Calculated properties

reconstructed clean β-Si3N4(0001) surface after replacement of 2.7 N atoms per nm² with 3 F each, reaction N(surface) + 3/2 F2(g) → 3 F(surface) + 1/2 N2(g), 1.50 nm² surface cell / r2SCAN+rVV10 (remark: not checked against measurements; a rebuilt layer, which a real surface needn't reach; its edge-sharing tetrahedra may be unusually reactive; this coverage is unstable against its neighbours, or a lower structure was missed) / mean reaction energy between zero coverage and this coverage: -15.08 eV
TiN(111), with a full layer of O in the places of the next N, after adsorbing 9.7 F per nm², reaction HF(g) → F(surface) + 1/2 H2(g), 0.93 nm² surface cell / RPBE//r2SCAN+rVV10 (remark: not checked against measurements; a rebuilt layer, which a real surface needn't reach) / mean reaction energy between zero coverage and this coverage: -0.67 eV
rearranged hydroxylated hexagonal La2O3(0001) surface with OH groups, after substitution of Br for 10.0 OH per nm², reaction OH(surface) + HBr(g) → Br(surface) + H2O(g), 1.20 nm² surface cell / RPBE//r2SCAN+rVV10 (remark: not checked against measurements; a rebuilt layer, which a real surface needn't reach) / mean reaction energy between zero coverage and this coverage: -0.84 eV / incremental reaction energy, averaged from 7.5 per nm² up to this coverage: -0.49 eV
initially bare cubic TaN(100), after replacing 2.6 N per nm² by O, reaction N(surface) + 1/2 O2(g) → O(surface) + 1/2 N2(g), 0.77 nm² surface cell / rev-vdW-DF2//r2SCAN+rVV10 (remark: not checked against measurements; a rebuilt layer, which a real surface needn't reach; r2SCAN+rVV10's magnetism here may be an artefact; the starting surface has a lower form) / mean reaction energy between zero coverage and this coverage: -2.56 eV
rearranged form of bare β-Ga2O3(010), after replacing 10.2 O per nm² by S, reaction O(surface) + 1/2 S2(g) → S(surface) + 1/2 O2(g), 1.37 nm² surface cell / HSE06//r2SCAN+rVV10 (remark: not checked against measurements; a rebuilt layer, which a real surface needn't reach) / mean reaction energy between zero coverage and this coverage: 1.09 eV
Si(100)-(2×1), with one OH and one H on each dimer, and every OH on the same side of the row, after replacing 0.8 OH per nm² by Cl, reaction OH(surface) + 1/2 Cl2(g) → Cl(surface) + 1/2 O2(g) + 1/2 H2(g), 1.18 nm² cell / r2SCAN+rVV10 (remark: this method missed its lab check on metals) / mean reaction energy between zero coverage and this coverage: 1.33 eV
initially bare Mo(100), after adsorbing 5.1 F per nm², reaction 1/2 F2(g) → F(surface), 0.79 nm² cell / r2SCAN+rVV10 (remark: this method missed its lab check; r2SCAN+rVV10's magnetism here may be an artefact) / mean reaction energy between zero coverage and this coverage: -4.59 eV / incremental reaction energy, averaged from 2.5 per nm² up to this coverage: -4.61 eV
AlN(0001) with 75% of the surface Al atoms terminated by NH2 and 25% by NH3, after replacement of 1.0 NH2/nm² with Cl, reaction NH2(surface) + 1/2 Cl2(g) → Cl(surface) + 1/2 N2(g) + H2(g), 1.00 nm² surface cell / HSE06//r2SCAN+rVV10 (remark: not checked against measurements; the polar slab has an unscreened field) / mean reaction energy between zero coverage and this coverage: -0.99 eV
hydroxylated bixbyite In2O3(111) [3.4 bridging OH nm⁻², 3.4 OH nm⁻² → Cl], reaction OH(surface) + 1/2 Cl2(g) → Cl(surface) + 1/2 O2(g) + 1/2 H2(g), 1.78 nm² surface cell / HSE06//r2SCAN+rVV10 (remark: not checked against measurements) / mean reaction energy between zero coverage and this coverage: 0.91 eV
Ru(0001) with O preadsorbed in 25% of the hcp hollows (2×2) after an uptake of 11.9 × 10¹⁴ F atoms/cm², reaction HF(g) → F(surface) + 1/2 H2(g), 1.01 nm² surface cell / RPBE//r2SCAN+rVV10 (remark: r2SCAN+rVV10 missed its lab check; a rebuilt layer, which a real surface needn't reach) / mean reaction energy between zero coverage and this coverage: 0.42 eV
initially bare wurtzite ZnO(10-10), after adsorbing 3.0 HCl per nm², reaction HCl(g) → HCl(surface, split or whole), 1.34 nm² cell / r2SCAN+rVV10 (remark: not checked against measurements) / mean reaction energy between zero coverage and this coverage: -2.31 eV / incremental reaction energy, averaged from 1.5 per nm² up to this coverage: -2.28 eV
initially bare MgO(100), after replacing 2.8 O per nm² by 2 F each, reaction O(surface) + 2 HF(g) → 2 F(surface) + H2O(g), 1.41 nm² cell / RPBE//r2SCAN+rVV10 (remark: not checked against measurements; a rebuilt layer, which a real surface needn't reach) / mean reaction energy between zero coverage and this coverage: -1.83 eV / incremental reaction energy, averaged from 0.7 per nm² up to this coverage: -2.05 eV
(100)-(2×1) Si0.5Ge0.5 with a single Cl on each dimer atom, after trading 6.5 Cl per nm² for F, reaction Cl(surface) + 1/2 F2(g) → F(surface) + 1/2 Cl2(g), 1.23 nm² surface cell / r2SCAN+rVV10 (remark: this method missed its lab check on metals; a rebuilt layer, which a real surface needn't reach; one random arrangement of the alloy) / mean reaction energy between zero coverage and this coverage: -1.96 eV
S/RuAl(110) with 12.0 S atoms nm⁻² adsorbed on the originally clean surface, reaction S(g) → S(surface), 1.00 nm² surface cell / rev-vdW-DF2//r2SCAN+rVV10 (remark: r2SCAN+rVV10 missed its lab check; a rebuilt layer, which a real surface needn't reach; r2SCAN+rVV10's magnetism here may be an artefact) / mean reaction energy between zero coverage and this coverage: -4.67 eV
initially bare Al(100), after adsorbing 6.3 H per nm², reaction 1/2 H2(g) → H(surface), 1.27 nm² cell / rev-vdW-DF2//r2SCAN+rVV10 (remark: r2SCAN+rVV10 missed its lab check) / mean reaction energy between zero coverage and this coverage: 0.03 eV / incremental reaction energy, averaged from 3.1 per nm² up to this coverage: 0.02 eV
SiO2(101) (α-cristobalite, 4.9 F/nm² termination + 0.6 adsorbed HF/nm²), reaction HF(g) → HF(surface, split or whole), 1.63 nm² surface cell / rev-vdW-DF2//r2SCAN+rVV10 (remark: not checked against measurements; a rebuilt layer, which a real surface needn't reach) / mean reaction energy between zero coverage and this coverage: -0.39 eV